{"formula": "Zr3S4Se2", "sg": "P31m", "xc": "r²SCAN+D3(BJ)", "highest zone-centre vibration of the computed cell [cm⁻¹]": 319.0}
{"formula": "ordered LiZnAs₀.₅P₀.₅", "sg": "Cm", "xc": "HSE06", "highest zone-centre vibration of the computed cell [cm⁻¹]": 341.4, "energy of mixing from LiZnAs and LiZnP in the P63mc structure [meV/atom]": 3.454}
{"formula": "Co9AlGa2", "sg": "Immm", "xc": "SevenNet-0 (machine-learned potential)", "highest zone-centre vibration of the computed cell [cm⁻¹]": 313.4, "energy of mixing from Co3Al and Co3Ga in the Fm-3m structure [meV/atom]": -5.562}
{"formula": "tetragonal BiOBr", "xc": "HSE06+D3(BJ)", "highest zone-centre vibration of the computed cell [cm⁻¹]": 500.2}
{"formula": "CuAu₂PSe₄", "sg": "I4̄", "xc": "PBEsol", "highest zone-centre vibration of the computed cell [cm⁻¹]": 325.1}
{"formula": "rutile TiO₂", "xc": "rigid-ion Morse (force field)", "highest zone-centre vibration of the computed cell [cm⁻¹]": 882.5}
{"formula": "LiAgTaNbO6", "sg": "R3", "xc": "HSE06", "highest zone-centre vibration of the computed cell [cm⁻¹]": 925.6, "energy of mixing from LiAgTa2O6 and LiAgNb2O6 in the R3 structure [meV/atom]": 2.947}
{"formula": "Zn₄InMg₃Ca₂", "sg": "C222", "xc": "PET-OMAD-S (machine-learned potential)", "highest zone-centre vibration of the computed cell [cm⁻¹]": 269.8, "energy of mixing from CaMg2Zn2 and CaIn2Zn2 in the I4/mmm structure [meV/atom]": -14.25}
{"formula": "Cu₃CoNiTa", "sg": "R3m", "xc": "EAM (force field)", "highest zone-centre vibration of the computed cell [cm⁻¹]": 431.8, "energy of mixing from TaNiCu4 and TaNiCo4 in the F-43m structure [meV/atom]": 7.004}
{"formula": "ordered In₀.₅Al₀.₅P₀.₅Sb₀.₅", "sg": "Pm", "xc": "r2SCAN", "highest zone-centre vibration of the computed cell [cm⁻¹]": 382.3}
{"formula": "InYS₃", "sg": "Cm", "xc": "rVV10", "highest zone-centre vibration of the computed cell [cm⁻¹]": 349.5}
{"formula": "InCu₂Sc₃", "sg": "P4/mmm", "xc": "PET-OMAD-S (machine-learned potential)", "highest zone-centre vibration of the computed cell [cm⁻¹]": 235.4}
{"formula": "Mg2ScAl3O8", "sg": "R-3m", "xc": "r2SCAN", "highest zone-centre vibration of the computed cell [cm⁻¹]": 730.3, "energy of mixing from MgAl2O4 and MgSc2O4 in the Fd-3m structure [meV/atom]": 41.45}
{"formula": "ordered AgZnInTe₀.₅Se₂.₅", "sg": "P1", "xc": "r2SCAN", "highest zone-centre vibration of the computed cell [cm⁻¹]": 228.0, "energy of mixing from AgZnInTe3 and AgZnInSe3 in the Cm structure [meV/atom]": 5.795}
{"formula": "SrRbCsSe₂O₈", "sg": "R3m", "xc": "PBEsol", "highest zone-centre vibration of the computed cell [cm⁻¹]": 884.6}
{"formula": "CaAuAs", "sg": "Cmcm", "xc": "PBEsol", "highest zone-centre vibration of the computed cell [cm⁻¹]": 217.9}
{"formula": "ordered CdSnAsP₀.₅Sb₀.₅", "sg": "C2", "xc": "r2SCAN", "highest zone-centre vibration of the computed cell [cm⁻¹]": 315.7, "energy of mixing from Cd2Sn2As3Sb and Cd2Sn2P3Sb in the C2 structure [meV/atom]": -2.757}
{"formula": "In3GaAs2P2", "sg": "Pmm2", "xc": "r2SCAN", "highest zone-centre vibration of the computed cell [cm⁻¹]": 334.0, "energy of mixing from In3GaP4 and In3GaAs4 in the Pmm2 structure [meV/atom]": 4.720}
{"formula": "ordered In₀.₅Ga₀.₅P₀.₅Sb₀.₅", "sg": "Cm", "xc": "PBEsol", "highest zone-centre vibration of the computed cell [cm⁻¹]": 337.7}
{"formula": "ordered AuSn₀.₅Ge₀.₅As", "sg": "P1", "xc": "r2SCAN", "highest zone-centre vibration of the computed cell [cm⁻¹]": 246.0, "energy of mixing from AuSnAs and AuGeAs in the C2 structure [meV/atom]": 11.20}
{"formula": "ordered In₀.₇₅Ga₀.₂₅As", "sg": "Pmm2", "xc": "HSE06", "highest zone-centre vibration of the computed cell [cm⁻¹]": 247.7}
{"formula": "GeC₇", "sg": "P4̄3m", "xc": "r2SCAN", "highest zone-centre vibration of the computed cell [cm⁻¹]": 1234, "energy of mixing from Ge and C in the Fd-3m structure [meV/atom]": 703.3}
{"formula": "TaScCaBaO₆", "sg": "F4̄3m", "xc": "r2SCAN", "highest zone-centre vibration of the computed cell [cm⁻¹]": 860.6}
{"formula": "YCuO3", "sg": "R-3c", "xc": "MACE-MPA-0 (machine-learned potential)", "highest zone-centre vibration of the computed cell [cm⁻¹]": 553.0}